Calculated properties

monoclinic zirconia, vacancy-calcium pair (V(O)–Ca(Zr)), charge +1, spin 1/2, on the O site with 3 Zr at a mean 2.09 Å, about C1 symmetry, nucleus: O with 3 Zr at 2.05 to 2.22 Å, 2.53 Å from the atom with the most spin by r2SCAN on HSE06 geometries (remark: this charge is never the stable one; in a test radical the isotropic part was over 25% off the all-electron value) -> isotropic hyperfine parameter a for ¹⁷O -24.1 MHz, ¹⁷O anisotropic HFCC A_aniso (A∥ = A_iso + 2A_aniso) -19.7 MHz
bare GaN(10-10), O atom (in C3H7O; bonded to C, and to Ga of the surface) of reacted iPrOH (split into C3H7O (on Ga) and H (on N)), coverage 1.01 per nm² by r2SCAN+rVV10 (remark: other products may be lower) -> bonded O–C distance 1.42 Å, O–Ga bond length to the surface 1.80 Å, vertical position with respect to the top non-H surface atom prior to adsorption 1.9 Å
5-coordinate surface site on α-AlF₃(011̄2), ligand transfer F* + Si(CH3)3(NMe2) → NMe2* + SiF(CH3)3, which hands NMe2 to a top Al atom (originally bonded to 5 F), lateral cell area of 1.92 nm² by RPBE//r2SCAN+rVV10 (remark: r2SCAN+rVV10 missed its lab check on barriers) -> intrinsic activation energy (relative to the adsorbed reactant) 1.30 eV, E_TS − E_separated reactants 1.85 eV, reverse barrier from the adsorbed products 0.74 eV
(101̄0) surface of AlN with one NH₂ group bonded to each outermost aluminum and one hydrogen atom to each outermost nitrogen, band of the N-H stretch of weakly hydrogen-bonded NH bonded to Al and Hf (one mode per cell) at the reacting site after the step N-H* + Hf(NMe2)4 → N-Hf(NMe2)3* + HNMe2, lateral cell size 0.9 nm² by PBEsol (remark: not checked against measurements; the product may have lower forms) -> IR intensity per cell from the dynamic dipole normal to the surface 0.4 km/mol
PH₃ adsorbed on low-cristobalite SiO₂(101) with a surface OCH₃ density of 4.9 nm⁻², undissociated, 0.61 molecules/nm² by rev-vdW-DF2//r2SCAN+rVV10 (remark: not checked against measurements) -> adsorption energy, negative when adsorption is favourable -0.15 eV
near-interface oxygen vacancy in the a-Al₂O₃/SnO(001) stack, d = 2.8 Å from interface 2 into SnO, NN: 4 Sn by HSE06+D3(BJ) (remark: one site in one model) -> total spin magnetization in charge state +1 1 μ_B, smallest Sn-Sn interatomic distance across the vacant site (charge state +1) 3.41 Å, maximum Hirshfeld spin moment on a single atom (Sn), charge state +1 0.26 μ_B
gas-phase dissociation RhCp(vtms)⁺ → Rh(vtms) + Cp⁺, vtms: vinyltrimethylsilane by ωB97M-V//ωB97X-D3(BJ) (remark: not checked against measurements) -> fragmentation energy at 0 K 5.53 eV
the reaction PtCl2(CO)2* → PtCl2(CO)* + CO* on Si-terminated PtSi(011) (axes b < a < c) precovered with 2.5 H per nm², 1.58 nm² cell by rev-vdW-DF2 (remark: this method missed its lab check on clean surfaces' barriers; a lower path, on which other bonds change too, may exist; the clean surface's value is doubtful) -> ΔΔE_TS (covered − clean, each vs. gas phase) 0.09 eV
one-layer AlInSe₂Te sheet isostructural with α-In₂Se₃, atomic layers Se-Al-Te-In-Se counted from the bottom, polar form = fourfold metal below, uniform switching path, fixed lattice constants by r2SCAN+rVV10 (remark: not checked against measurements) -> switching barrier, polar → reversed form 43.79 meV per 5-atom cell, polarization switching barrier from the reversed state back to the polar state 61.72 meV per 5-atom cell
a-GaZnO (Ga:Zn = 1:5), Zn atom (bonded to 4 O; 2.80 Å from the defect) at interstitial H (charge -1; as a hydroxyl; nearest metals Ga at 2.4 Å, Zn at 2.4 Å, Zn at 2.8 Å, Zn at 3.0 Å and Zn at 3.1 Å) by HSE06 on r2SCAN geometries (remark: such values missed their lab check; a learned potential made the glass; metals trap two of the electrons, and in HSE06 such forms are almost never as stable as charge +1; includes a lasting rearrangement of the glass) -> zinc-67 quadrupolar coupling C_Q 9.2 MHz
SiHMe3 adsorbed on amorphous Al2O3 with 7.2 F per nm², undissociated, 0.90 molecules/nm² by ωB97M-V//r2SCAN+rVV10 (remark: not checked against measurements; one small patch, and a learned potential made the glass; the surface is metastable, as it has a lower form) -> adsorption energy, negative when adsorption is favourable -0.89 eV
ZrB₂ (zirconium diboride) (space group P6/mmm), Fᵢ migration, along [001], the slowest diffusion direction by r2SCAN+rVV10 + harmonic transition-state theory on rescaled r2SCAN geometries and vibrations (remark: not checked against measurements; most of the impurity would be trapped at vacancies, so a measured diffusivity would be lower) -> base-10 logarithm of the diffusivity D (m²/s) at 100 °C -26.6, base-10 logarithm of the diffusivity D (m²/s) at 400 °C -17.1, base-10 logarithm of the diffusivity D (m²/s) at 800 °C -12.8, diffusion activation energy Q (from the slope of the Arrhenius plot at 400 °C) 1.57 eV, log10 of the diffusion pre-exponential factor D_0 (m²/s) at 400 °C -5.3
the product complex of the gas-phase ligand exchange Ta((CH3)3CN)(N(CH3)2)3 + SiH(CH3)3 → TaH((CH3)3CN)(N(CH3)2)2 + Si(CH3)3(N(CH3)2), singlet by PBE0-D3(BJ)//ωB97X-D3(BJ) (remark: not checked against measurements) -> H − H(separated reactants) at 298 K 0.6 kJ/mol
model 4 of the polar SiO₂/4H-SiC interfaces, Si atom (bonded to 4 C at 1.87 to 1.92 Å; 2.9 Å from the defect's centre; 3.2 Å into the 4H-SiC from the interface at the Si face (0001) of 4H-SiC) at a regular C-C bond with added O (charge 0; 0.5 Å into the 4H-SiC from the interface at the Si face (0001) of 4H-SiC) in a stack by HSE06 (remark: one small model of the interface; a bond of the stack has broken; the named bond stays whole, and another breaks) -> ground-state intrinsic atomic orbital (IAO) charge on the silicon atom 1.04 e
the reaction Al(CH3CH(CH2)CH3)2(dmap)* → Al(CH3CH(CH2)CH3)2* + dmap* on Al-terminated Ni2Al3(10-11), dmap: 1-dimethylamino-2-propoxide by harmonic transition-state theory on rev-vdW-DF2 (remark: this method missed its lab check on barriers) -> log10 of the forward rate constant in s⁻¹ at 200 °C 6.7, log10 of the forward rate constant in s⁻¹ at 300 °C 7.9, log10 of the forward rate constant in s⁻¹ at 400 °C 8.7, log10 of the reverse reaction rate per site in s⁻¹ at unit coverages and 300 °C 4.3, base-10 logarithm of the reactive sticking coefficient at 300 °C 0.0
Ni (nickel) (space group Fm3̄m), suspended 0.87 nm diameter [110]-oriented nanowire, 14 atoms per unit cell by PBEsol (remark: this method missed its lab check on elements' work functions) -> workfunction ϕ 4.80 eV
HfOF₂ in amorphous form, reaction Hf(HCOO)3* + F* → Hf vacancy + HfF(HCOO)3(g) at a top Hf atom (originally bonded to 6 F), lateral cell area of 1.39 nm² by RPBE//r2SCAN+rVV10 (remark: not checked against measurements; one site of one small amorphous model) -> E_des(etch product) 0.78 eV
ordered In₀.₇₅Al₀.₂₅As (space group P4̄3m), beryllium-on-aluminum substitution (Be(Al)), ordered alloy, at the chemical-potential limit that minimizes the defect formation energy, μ_Be = -0.11 eV and μ_Al = -0.92 eV referenced to the elements by r2SCAN+rVV10 with HSE06 band edges + a hydrogenic model with r2SCAN's band mass (remark: not checked against measurements) -> defect formation energy at the valence band maximum (q = 0) 0.80 eV
TiN(111), with a full layer of O in the places of the next N, and H on one O in three, reaction O-H* + TiCl4 → O-TiCl3* + HCl (first ligand exchange), 0.93 nm² cell by transition-state theory on RPBE//r2SCAN+rVV10 (remark: r2SCAN+rVV10 missed its lab check on barriers; a structure isn't fully relaxed) -> log10 of the rate in s⁻¹ per unoccupied site for gas-phase reactant at 1 Torr crossing the barrier at 200 °C -8.8, log10 of the rate in s⁻¹ per unoccupied site for gas-phase reactant at 1 Torr crossing the barrier at 300 °C -7.0, log10 of the rate in s⁻¹ per unoccupied site for gas-phase reactant at 1 Torr crossing the barrier at 400 °C -5.8
S-on-O substitution near the interface between an amorphous HfO₂ overlayer and a WS₂ monolayer, 1.3 Å into the amorphous HfO2 from interface 1, at a site bonded to 3 Hf, Fermi level at the VBM of monolayer WS2, against orthorhombic S8 and O2 molecules by r2SCAN+rVV10 (remark: one site in one model; includes a wider rearrangement of the stack; not checked against measurements) -> E_f (q = +2) 2.07 eV
monoclinic hafnium oxide (space group P2₁/c), scandium-carbon pair (Sc(Hf)–C(O)), charge 0, spin 1/2, on the O site with 3 Hf at a mean 2.08 Å, about C1 symmetry, nucleus: Sc with 6 O at 2.11 to 2.22 Å and 1 C at 2.29 Å, part of the defect, 2.29 Å from the atom with the most spin by PBEsol on HSE06 geometries -> site spin magnetisation (Voronoi-cell integration) 0.011 electrons
Mn on a Si site at the Σ5 (310)[001] symmetric tilt grain boundary of CaF2-type CoSi₂, solute swapped for a Si atom 0.9 Å from the plane of the boundary, one per 0.89 nm² of boundary area by r²SCAN (remark: not checked against measurements; the solute relaxes over 1 Å off that site) -> bulk-to-segregation-site energy difference for the solute, substitutional in bulk CoSi₂ as reference (negative = exothermic segregation) -0.57 eV
CdTe (space group F-43m), Te vacancy at the Te core of the 30° Shockley partial, Burgers vector 1/6⟨112⟩, line along ⟨110⟩, glide plane (111), lowest core structure found, one defect per 18.5 Å of line by r²SCAN (remark: this method missed its lab check in Si; includes the potential of a charged line, which depends on the cell) -> defect–dislocation binding energy for q = +2, positive for attraction 1.66 eV
Ga3AlP4 (space group P-43m), Rh on Ga's site, an ordered alloy by G₀W₀@r2SCAN + r2SCAN relaxation energies (remark: less sure for a partly filled d or f shell; a lower state may be missing; not converged with the cell's size; not checked against measurements) -> ε(+/0) − E_v 0.76 eV
gaseous imidazole, C atom (bonded to H, C and N; the lower in binding energy of 2 such), free molecule by all-electron r2SCAN ΔSCF on r2SCAN+rVV10 geometries -> C 1s core-level shift with respect to C bound to 4 H atoms in gaseous CH₄ -0.02 eV
ordered Mg₀.₂₅Zn₀.₇₅Se (space group P4̄3m), aluminum-on-zinc substitution (Al(Zn)), alloy with an ordered atomic arrangement by r2SCAN with HSE06 band edges (remark: this method missed its lab check) -> maximum stable charge state 1 e, q_min (lowest stable charge state) 0.00 e
zinc-blende ZnS (space group F-43m), Br migration by the interstitial mechanism, path: the lowest for long-range travel, charge +1 by PBEsol (remark: not checked against measurements) -> lowest eigenvalue of the saddle-point elastic dipole tensor relative to the orientation-averaged ground state (positive for lattice expansion) -2.3 eV, ΔP_2 (ΔP_1 ≤ ΔP_2 ≤ ΔP_3), principal values of the saddle-point elastic dipole minus the orientation-averaged ground-state dipole, positive = expansive -1.9 eV, highest principal value of the activation elastic dipole tensor (saddle point minus orientation-averaged ground state, positive for expansion) 2.1 eV
pristine anatase TiO₂(101), F atom (bonded to C; one of 4 alike) of intact adsorbed hexafluorobutadiene, adsorbed at an areal density of 0.86/nm² by r2SCAN on r2SCAN+rVV10 geometries (remark: at best metastable, as a reacted form is lower) -> ground-state q_Bader(F) -0.65 e, Bader charge on core-ionised F, counting the hole's positive charge 0.07 e, increase in the adsorbate's Bader electron population with the core hole (an overestimate of the charge transfer) 0.08, full span of initial-state F 1s XPS shifts within the set of like atoms (highest − lowest) 0.11 eV
interstitial molecular O₂ in amorphous indium gallium oxide (In:Ga = 1:5), defect charge 0, O₂ in the triplet state, with no O–metal bonding by r²SCAN (remark: a learned potential made the glass) -> O–O bond length 1.214 Å, wavenumber of the highest harmonic normal mode of the defect in a frozen host 1535 cm⁻¹, average net Bader charge on that O -0.05 e
the gas-phase insertion SiF4 + SiHCl → SiHClFSiF3 by CCSD(T)//ωB97X-D3(BJ) (remark: the same calculation in ωB97M-V missed its lab check on activation energies) -> ΔH‡(298 K) relative to separated reactants on the singlet surface 50.5 kJ/mol
4H-silicon carbide, hydrogen-silicon pair (Hᵢ–Si(C)), C_h site, net magnetic moment 1 μB at q = 0 and 0 μB at q = -1, not the lowest-energy form but a metastable one at q = -1 by DD-r2SCAN (remark: one charge is never the lowest (negative U); such values missed their lab check) -> reorganization energy in charge state 0, from the optimized geometry of charge state -1 0.85 eV, S (q = 0, from the q = -1 geometry) 10, ħΩ (charge 0, 0/-1 configuration coordinate) 81 meV, reorganization energy in charge state -1, from the optimized geometry of charge state 0 0.85 eV, S (q = -1, from the q = 0 geometry) 10, ħΩ (charge -1, 0/-1 configuration coordinate) 79 meV
amorphous In-Zn oxide (In:Zn = 1:5), O atom (bonded to 1 In and 3 Zn; 2.98 Å from the defect) at an O vacancy holding one H (charge +1; as H on metal; the missing O was bonded to 2 In and 2 Zn; nearest metals Zn at 1.9 Å, In at 2.2 Å, In at 2.4 Å, Zn at 2.7 Å and Zn at 3.6 Å) by HSE06 on r2SCAN geometries (remark: such values missed their lab check; a learned potential made the glass) -> electric quadrupole coupling constant C_Q of the O-17 nucleus 2.15 MHz